First-principles data

Q: What does LDA on r2SCAN+rVV10 geometries give for a vacuum-separated HfO2 (101) slab containing 6 cation planes and constructed from the tetragonal structure (space group P42/nmc) (indexed on a 3.6 × 3.6 × 5.2 Å cell, bare, doped with 1 Ta for Hf and 1 N for O per 45 Å² cell, dopants in the outermost cation layer) (remark: the same calculation in r2SCAN+rVV10 missed its lab check; the doped film is only metastable; the doped film is only metastable with the dopants in the middle)?
A: The segregation energy from the film's middle (negative if favorable) is -0.381 eV per Ta.